aqueous oxidation of the Si-H bond of Si-H at a corner of a ten-atom cage cut from silicon and capped with H, as on a (111) face (a cluster model of silicon) by H2O2, 3 more waters included explicitly, 1 mol dm⁻³ etchant, oxidation proceeds stepwise | PBE0-D3(BJ)/SMD//B3LYP-D4 (remark: this method missed its lab check) | Gibbs energy of the reactant complex relative to the separated reactants (25 °C) 26.3 kJ/mol | Gibbs energy of the intermediate relative to the separated reactants (adduct, 25 °C) 100.5 kJ/mol | Gibbs energy of the second transition state relative to the separated reactants (H-O forms, Si-H breaks and O-O breaks, 25 °C) 132.9 kJ/mol | Gibbs energy of the product complex relative to the separated reactants (25 °C) -379.3 kJ/mol
Hf-doped InGaZnO4 (R3m, 11.1% of Zn sites substituted, 1.4×10²¹ cm⁻³), layered Ga/Zn ordering, periodically repeated neutral impurities, r2SCAN lattice of the pure host crystal, spin-orbit coupling not included | TASK on r2SCAN geometries (remark: not checked against measurements) | dopant scattering potential for electrons (rms matrix element times cell volume, between states 0.73 Å⁻¹ apart and 1.51 eV from the band edge) 10 eV Å³
hexagonal tantalum aluminum carbide Ta2AlC [P63/mmc], W diffusing by the vacancy mechanism, substitutional on the Al site, paired with V_Al | RPBE on r2SCAN geometries (remark: not checked against measurements) | solute-vacancy binding energy (positive if they attract) 0.00 eV
F on O's site in amorphous In-Zn oxide (In:Zn = 1:5), at an O site originally bonded to Zn at 1.98 Å, Zn at 2.01 Å, In at 2.16 Å, In at 2.23 Å, Fermi level at the conduction band minimum, against ½F2 and ½O2 | DD-PBE0 (remark: a learned potential made the glass; not checked against measurements; one site in one model) | formation energy (charge +1) -0.70 eV | formation energy (charge -1) 0.53 eV
clean ruthenium (0001) surface, reaction Hf(OtBu)4 → Hf(OtBu)3* + OtBu* (Hf(OtBu)4 = tetrakis(tert-butoxo)hafnium) at a full inhibitor layer of bis(dimethylamino)dimethylsilane (bound by SiMe2(NMe2)2 → SiC6H17N2* + ½ H2; 1.9 per nm²), supercell area 1.57 nm², p_gas = 10 Pa | transition-state theory on rev-vdW-DF2//r2SCAN+rVV10 (remark: not checked against measurements; from a constrained structure, not a true saddle; the inhibitors move aside, over an unknown barrier; with estimated vibrations) | log10 of the rate constant of the reaction from the adsorbed state in s⁻¹ (250 °C) -29.2
beta-SiC, defect pair of B substituting for Si and the H interstitial (B(Si)–H(i)), energetically preferred configuration in each charge state | DD-r2SCAN (remark: not checked against measurements) | relaxation volume (charge 0) -1.3 Å³ | slope of the formation energy with tensile biaxial strain in the (001) plane (charge 0) 26 meV/% | slope of the formation energy with tensile strain under uniaxial stress along [110] (charge 0, minimum over orientations) -46 meV/% | slope of the formation energy with tensile strain under uniaxial stress along [110] (charge 0, maximum over orientations) 73 meV/%
cobalt ad-atom on a single freestanding sheet of 2H-phase WSe2 | dielectric-dependent range-separated hybrid r2SCAN (remark: a charge is only barely stable; such values missed their lab check) | transition level above valence band (0/-1) 2.57 eV | transition level below conduction band (0/-1) 0.01 eV | transition level relative to the vacuum level (0/-1) -3.20 eV
oxygen interstitial (O_i) in a-In-Ga-Zn-O with In:Ga:Zn = 3:2:1, mean of the values at the individual sites | DFT (r2SCAN) (remark: a learned potential made the glass; not checked against measurements, and a related check on crystals missed) | transition level above valence band (0/-2) 0.67 eV
D019 MoRh3 | RPBE (remark: not checked against measurements) | product ρλ of resistivity and mean free path (constant mean free path, along a) 9.97 ×10⁻¹⁶ Ω m² | product ρλ of resistivity and mean free path (constant mean free path, along c) 8.02 ×10⁻¹⁶ Ω m² | product ρλ of resistivity and mean free path (constant mean free path, averaged over directions) 9.22 ×10⁻¹⁶ Ω m²
the gas-phase dissociative ionization e⁻ + dmae → (CH3)2NCH2CHO⁺ + H + 2 e⁻, parent molecule: 2-dimethylaminoethoxyl radical | ωB97M-V//ωB97X-D3(BJ) (remark: not checked against measurements) | thermochemical threshold energy at 0 K 8.63 eV
IrCl adsorbed on Ir(111) precovered with 9.7 O per nm², 1.03 nm² cell | rev-vdW-DF2 (remark: the layer rearranges into a higher form than its reference, and a lower one may exist; the search may have missed a lower arrangement of the layer) | net Bader charge on the adsorbate 0.79 e | work function change on adsorption -0.18 eV | highest harmonic wavenumber of the adsorbate 384 cm-1
amorphous InGaZnO4 of low density (4.75 g/cm³), In atom (with a share of the trapped electrons; neighbours O at 2.15, 2.19 and 2.33 Å; nearest metal In at 2.87 Å; 2.96 Å from the defect) at an O vacancy holding one H (charge -1; as H on metal; the missing O was bonded to 2 In, 1 Ga and 1 Zn; nearest metals Ga at 1.7 Å, Zn at 2.6 Å, In at 2.6 Å, In at 3.0 Å and Zn at 3.4 Å) | DFT (r2SCAN) (remark: a learned potential made the glass; it may ionize in a larger cell; metals trap two of the electrons, and in HSE06 such forms are almost never as stable as charge +1; includes a lasting rearrangement of the glass) | gain of s electrons in the atom's sphere (relative to the same atom without the defect) 0.29
acid dissociation [TiF2(OH)2(H2O)2] ⇌ [TiF2(OH)3(H2O)]⁻ + H⁺ in water | PBE0-D3(BJ)/SMD//B3LYP-D4 with no outer waters and a literature proton hydration energy (remark: the same calculation in ωB97M-V/SMD missed its lab check; the method's mean absolute error on like measurements is 4.1 log units) | pKa at 25 °C 8.9
silicon dangling bond with two Si neighbors and one O neighbor, near the interface of a HfO2/SiO2 bilayer on Si(001), 0.5 Å into the Si from interface 4, the lower (001) face of Si against SiO2, total charge 0, reaction: Si• + H2 → Si-H + H | hybrid DFT (HSE06) (remark: one path at one site in one model; the released atom ends up bonded, not free; this method missed its lab check) | forward barrier 1.02 eV
hexagonal Ca-In compound CaIn2 [P63/mmc], r2SCAN-relaxed structure | r2SCAN + SOC | mean Fermi velocity 6.21 ×10⁵ m/s
short-circuited Mo(110)/Pca2_1-Hf0.5Zr0.5O2(001)/Mo(110) heterostructure, 8 cation planes thick, ordered alloy, bcc Mo strained to fit the film, abrupt single-domain model, polarization counted from cubic fluorite, with 1/2 O removed for each outermost cation at its top interface, polarized away from the top interface | RPBE on r2SCAN+rVV10 geometries (remark: not checked against measurements) | shift of the top interface's electron barrier from the stoichiometric interface's -0.13 eV
β-ZrF4(100), ligand transfer F* + SiHCl(CH3)2 → Cl* + SiHF(CH3)2, which hands Cl to a top Zr atom (originally bonded to 6 F), 1.54 nm² cell | r2SCAN+rVV10 | length of the new Cl-Zr bond in the product 2.32 Å
one Ca atom on free-standing graphene with a divacancy whose 4 rim atoms are replaced by N | rev-vdW-DF2 on r2SCAN+rVV10 geometries (remark: not checked against measurements; leaving the opening costs more) | barrier to pass through the sheet from where it lands 2.06 eV
an O vacancy with added 2 H near the interface of amorphous Al2O3 on amorphous InGaZn4O7, 6.4 Å into the amorphous InGaZn4O7 from interface 1 | hybrid DFT (HSE06) (remark: one site in one model; the passivant doesn't stay bonded at the defect) | net spin moment (charge state +3) 1 μB | largest Hirshfeld spin of one atom, on In (charge state +3) 0.36 μB
aqueous-phase attack of the OH⁻ ion that cleaves the Si–N bond of Si(NHSiH3)(NH2)2-NH2 (a cluster representing silicon nitride), with 3 extra explicit water molecules and 1 M etchant, via an associative route | LC-ωPBE-D3(BJ)/SMD//B3LYP-D4 (remark: this method missed its lab check; the change with temperature is unreliable; ωB97M-V's Si-N barriers are far below those from measured etch rates) | log10 of the Eyring rate per bond in s⁻¹ (80 °C, 1 mol/L of etchant) 1.4
gaseous SiH(NSi2H6), name: (disilylamido)hydridosilicon | ωB97M-V//ωB97X-D3(BJ) (remark: not checked against measurements) | vertical ionization energy 8.78 eV | adiabatic ionization energy 8.17 eV | vertical electron affinity 0.40 eV | adiabatic electron affinity 0.71 eV | anion vertical detachment energy 0.98 eV
β-Si3N4 (0001) surface with NH2 and NH densities of 6.0 and 6.0 nm⁻², respectively, reaction N-Hf(C5H5)(NMe2)2* + NH3 → N-Hf(C5H5)(NH2)(NMe2)* + HNMe2 (co-reactant's ligand exchange; following N-H* + HfCp(NMe2)3 → N-Hf(C5H5)(NMe2)2* + HNMe2; the grafted Hf is bonded to one NH of the surface), 1.50 nm² supercell | transition-state theory on rev-vdW-DF2//r2SCAN+rVV10 (remark: r2SCAN+rVV10 missed its lab check on barriers) | log10 of the rate of crossing the barrier in s⁻¹ (from the gas at 1 Torr, per free site, 100 °C) -3.6 | log10 of the rate of crossing the barrier in s⁻¹ (from the gas at 1 Torr, per free site, 200 °C) -2.4 | log10 of the rate of crossing the barrier in s⁻¹ (from the gas at 1 Torr, per free site, 300 °C) -1.6 | log10 of the rate of crossing the barrier in s⁻¹ (from the gas at 1 Torr, per free site, 400 °C) -1.0 | log10 of the rate constant of crossing the barrier in s⁻¹ (from the adsorbed state, 100 °C) 2.6 | log10 of the rate constant of crossing the barrier in s⁻¹ (from the adsorbed state, 200 °C) 4.5
polar Pca2₁ ZrO2 containing In on 6.25% of cation sites together with compensating O-site vacancies on 1.56% of O sites, (001) film, +2% biaxial strain, Zr30In2O63 SQS cell, single domain, axis 1 = long axis, axis 3 ∥ P (fluorite reference) | DFT (PBEsol) (remark: not checked against measurements) | elastic constant C44 72 GPa | elastic constant C55 59 GPa | elastic constant C66 86 GPa
hydroxylated (101) surface of α-cristobalite SiO2 with 4.9 single silanol groups nm⁻², etch step (*CH2)2(*O)SiF + HCl(g) → (*CH2)(*O)SiClF + *CH3 (HCl breaking the Si-C back bond; CH2 in place of two of the site's O neighbours), 1.63 nm² supercell | ωB97M-V//r2SCAN+rVV10 with a CCSD(T) cluster correction (remark: not checked against measurements) | adsorption energy before reaction (negative if bound) -0.45 eV | reaction energy (from the separated reactants to the product) 0.02 eV
tetragonal HfO2, As substituting for O (AsO) | r2SCAN with HSE06 band edges (remark: the host's gap may be too narrow; this method missed its lab check) | transition level above valence band (+5/+1) 3.29 eV | transition level below conduction band (+5/+1) 3.07 eV | transition level above valence band (+1/-1) 3.56 eV | transition level below conduction band (+1/-1) 2.80 eV
amorphous hydrogenated silicon carbide (a-SiC:H) containing 42 at.% hydrogen (Si40C44H60 model), reaction Si-H + H2O → Si-OH + H2 of one molecule with one Si-H bond, single site chosen for low TS energy, bond length: 1.49 Å, attacked Si coordination: H 1.49 Å, C 1.85 Å, C 1.93 Å, C 1.97 Å, leaving H coordination: 1 Si | rev-vdW-DF2 on r2SCAN+rVV10 geometries (remark: the same calculation in r2SCAN+rVV10 missed its lab check on reaction energies; the glass is a bond-switching model) | reaction energy (from the free gas and the empty glass, with the by-product removed to the gas, negative if favourable) -0.90 eV
reaction Ti(N(CH3)2)(NH)* → Ti(N(CH3)2)N* + H* on N/Ti-terminated TiN(100) | r2SCAN+rVV10//rev-vdW-DF2 (remark: this method puts whole depositions too far uphill) | reaction energy (each species adsorbed separately) 0.74 eV
Ta(CH3O)(NH)* + CH3O* formation from Ta(CH3O)2(NH)* on the (10-11) plane of ε-TaN with a terminating N layer | harmonic transition-state theory on r2SCAN+rVV10//rev-vdW-DF2 (remark: the same calculation in rev-vdW-DF2 missed its lab check on barriers; an earlier saddle may be higher) | log10 of the forward rate constant in s⁻¹ (200 °C) -0.7 | log10 of the forward rate constant in s⁻¹ (300 °C) 1.8 | log10 of the forward rate constant in s⁻¹ (400 °C) 3.5 | log10 of the backward rate constant in s⁻¹ (300 °C, per site at unit coverages) 2.7
amorphous In2O3, In atom (bonded to 6 O at 2.09 to 2.31 Å), defect-free, quenched sample 3 | DFT (r2SCAN) (remark: such values missed their lab check, which had only other elements; a learned potential made the glass) | quadrupole coupling C_Q of ¹¹⁵In 141 MHz | field-gradient asymmetry η 0.79
Si-C bond-breaking step in wet etching of low-k SiCOH (modeled by the Si(CH3)2(OH)-CH3 cluster) by HF in water, 3 additional explicit water molecules, 1 M etchant, dissociative pathway | r2SCAN-D4/SMD//B3LYP-D4 (remark: this method missed its lab check; the change with temperature is unreliable) | log10 of the Eyring rate per bond in s⁻¹ (80 °C, 1 mol/L of etchant) -9.5
polar Pca2₁ HfO2 containing Pb on 6.25% of cation sites together with compensating O-site vacancies on 3.12% of O sites, zero stress, single Hf30Pb2O62 SQS, homogeneous polarization switching via Pbcm, O ions crossing the cation planes | r2SCAN+rVV10 | volume per cation site (at the transition state) 32.74 Å³ | computed band gap (at the transition state) 3.4 eV
wurtzite-structure Al0.75Sc0.25N with 16.7% of its cation sites occupied by La, film orientation (0001), -3% biaxial strain, Al28Sc12La8N48 simulation cell, one quasi-random structure | r2SCAN+rVV10 | effective coordination number of Al 3.9 | mean bond length of Al 1.904 Å | effective coordination number of La 4.0 | mean bond length of La 2.329 Å | effective coordination number of Sc 4.0 | mean bond length of Sc 2.088 Å